With r²SCAN-D4//ωB97X-D3(BJ), we obtain for gaseous W(CO)2(NH3)⁻ (doublet, anion of: amminedicarbonyltungsten) an electronic energy of the quartet relative to the doublet of 0.17 eV.

With r²SCAN-D4//ωB97X-D3(BJ), we obtain for gaseous Rh(CO)(NO)⁺ (doublet, cation of: carbonyl(nitrosyl)rhodium) an electronic energy of the quartet relative to the doublet of 1.14 eV.

Calculations on gaseous Ru(O2CH)2⁻ (doublet, anion of: bis(formato)ruthenium) with PBE0-D3(BJ)//ωB97X-D3(BJ) (remark: a ground state's spin is unsure) yield an electronic energy of the quartet relative to the doublet of -0.06 eV.

Calculations on gaseous TiFCl⁻ (doublet, anion of: chlorofluorotitanium) with PBE0-D3(BJ)//ωB97X-D3(BJ) (remark: a ground state's spin is unsure) yield an electronic energy of the quartet relative to the doublet of -0.04 eV.

Calculations on gaseous PtOBr2⁺ (doublet, cation of: dibromooxoplatinum) with PBE0-D3(BJ)//ωB97X-D3(BJ) yield an electronic energy of the quartet relative to the doublet of 0.50 eV.

Calculations on gaseous W(OMe)3 (name: trimethoxotungsten) with PBE0-D3(BJ)//ωB97X-D3(BJ) yield an electronic energy of the quartet relative to the doublet of 0.02 eV.

Calculations on gaseous RhF2(OH)⁺ (doublet, cation of: difluoro(hydroxo)rhodium) with PBE0-D3(BJ)//ωB97X-D3(BJ) (remark: a ground state's spin is unsure) yield an electronic energy of the quartet relative to the doublet of 0.05 eV.

With B2GP-PLYP-D3(BJ)//ωB97X-D3(BJ), we obtain for gaseous Rh(NH2)⁻ (doublet, anion of: amidorhodium) an electronic energy of the quartet relative to the doublet of 0.12 eV.

Calculations on gaseous Fe(CO)3(NCMe)⁻ (doublet, anion of: (acetonitrile)tricarbonyliron) with r²SCAN-D4//ωB97X-D3(BJ) yield an electronic energy of the quartet relative to the doublet of 0.78 eV.

Calculations on gaseous WCp(CO)(NO)⁺ (doublet, cation of: carbonyl(cyclopentadienyl)(nitrosyl)tungsten) with r²SCAN-D4//ωB97X-D3(BJ) yield an electronic energy of the quartet relative to the doublet of 0.42 eV.

Calculations on gaseous MoO(NMe2)2⁻ (doublet, anion of: bis(dimethylamido)oxomolybdenum) with PBE0-D3(BJ)//ωB97X-D3(BJ) yield an electronic energy of the quartet relative to the doublet of 0.13 eV.

With PBE0-D3(BJ)//ωB97X-D3(BJ), we obtain for gaseous PtO2⁺ (doublet, cation of: platinum dioxide) an electronic energy of the quartet relative to the doublet of 0.42 eV.

Calculations on gaseous Ru(O)H2⁻ (doublet, anion of: dihydridooxoruthenium) with ωB97M-V//ωB97X-D3(BJ) yield an electronic energy of the quartet relative to the doublet of 0.42 eV.

Calculations on gaseous TaFCl2⁻ (doublet, anion of: dichlorofluorotantalum) with PBE0-D3(BJ)//ωB97X-D3(BJ) yield an electronic energy of the quartet relative to the doublet of 0.07 eV.

Calculations on gaseous OsS3⁻ (doublet, anion of: osmium trisulfide) with ωB97M-V//ωB97X-D3(BJ) yield an electronic energy of the quartet relative to the doublet of 0.55 eV.

With PBE0-D3(BJ)//ωB97X-D3(BJ), we obtain for gaseous MoOCl(NEt2)⁻ (doublet, anion of: chloro(diethylamido)oxomolybdenum) an electronic energy of the quartet relative to the doublet of 0.08 eV.

With ωB97M-V//ωB97X-D3(BJ), we obtain for gaseous Mo(cod)(CO)⁻ (doublet, anion of: carbonyl(1,5-cyclooctadiene)molybdenum) an electronic energy of the quartet relative to the doublet of 0.40 eV.

With PBE0-D3(BJ)//ωB97X-D3(BJ), we obtain for gaseous Ta(NMe2)3⁻ (doublet, anion of: tris(dimethylamido)tantalum) (remark: the ion is at best metastable) an electronic energy of the quartet relative to the doublet of 0.26 eV.

Calculations on gaseous Rh(thd)⁻ (doublet, anion of: (2,2,6,6-tetramethyl-3,5-heptanedionato)rhodium) with ωB97M-V//ωB97X-D3(BJ) (remark: a ground state's spin is unsure; spin-contaminated) yield an electronic energy of the quartet relative to the doublet of 0.08 eV.

Calculations on gaseous TiCp(NH2)⁻ (doublet, anion of: amido(cyclopentadienyl)titanium) with B2GP-PLYP-D3(BJ)//ωB97X-D3(BJ) (remark: a ground state's spin is unsure; more diffuse functions might bind the anion more; the ion is at best metastable) yield an electronic energy of the quartet relative to the doublet of 0.24 eV.

With B2GP-PLYP-D3(BJ)//ωB97X-D3(BJ), we obtain for gaseous Mo(cod)(CO)2⁻ (doublet, anion of: dicarbonyl(1,5-cyclooctadiene)molybdenum) an electronic energy of the quartet relative to the doublet of 0.58 eV.

Calculations on gaseous IrF5⁻ (doublet, anion of: iridium pentafluoride) with PBE0-D3(BJ)//ωB97X-D3(BJ) yield an electronic energy of the quartet relative to the doublet of 0.21 eV.

With ωB97M-V//ωB97X-D3(BJ), we obtain for gaseous RhF3⁻ (doublet, anion of: rhodium trifluoride) (remark: a ground state's spin is unsure) an electronic energy of the quartet relative to the doublet of 0.08 eV.

With B2GP-PLYP-D3(BJ)//ωB97X-D3(BJ), we obtain for gaseous Mo(CO)3(PH3)⁺ (doublet, cation of: tricarbonyl(phosphine)molybdenum) an electronic energy of the quartet relative to the doublet of 0.45 eV.

With B2GP-PLYP-D3(BJ)//ωB97X-D3(BJ), we obtain for gaseous TaCl(NMe2) (name: chloro(dimethylamido)tantalum) (remark: a ground state's spin is unsure) an electronic energy of the quartet relative to the doublet of 0.04 eV.

Calculations on gaseous TaCl2(OMe)⁻ (doublet, anion of: dichloro(methoxo)tantalum) with B2GP-PLYP-D3(BJ)//ωB97X-D3(BJ) yield an electronic energy of the quartet relative to the doublet of 0.37 eV.

With r²SCAN-D4//ωB97X-D3(BJ), we obtain for gaseous FeBr(CO)3 (name: bromotricarbonyliron) (remark: a ground state's spin is unsure) an electronic energy of the quartet relative to the doublet of 0.33 eV.

With ωB97M-V//ωB97X-D3(BJ), we obtain for gaseous OsOCl (name: chlorooxoosmium) an electronic energy of the quartet relative to the doublet of 0.37 eV.

Calculations on gaseous IrOBr3⁻ (doublet, anion of: tribromooxoiridium) with ωB97M-V//ωB97X-D3(BJ) yield an electronic energy of the quartet relative to the doublet of 0.15 eV.

Calculations on gaseous RhCp(NH3)⁻ (doublet, rearranged, anion of: ammine(cyclopentadienyl)rhodium) with r²SCAN-D4//ωB97X-D3(BJ) (remark: the ion is at best metastable) yield an electronic energy of the quartet relative to the doublet of 0.28 eV.

Calculations on gaseous Mn(CO)4 (name: tetracarbonylmanganese) with r²SCAN-D4//ωB97X-D3(BJ) (remark: a ground state's spin is unsure) yield an electronic energy of the quartet relative to the doublet of 0.32 eV.

Calculations on gaseous Ir(O)H⁻ (doublet, anion of: hydridooxoiridium) with PBE0-D3(BJ)//ωB97X-D3(BJ) yield an electronic energy of the quartet relative to the doublet of 0.47 eV.